Task: estimate the LDA result for TiNbAl4 (space group Amm2).
Answer: volume 15.3 Å³ per atom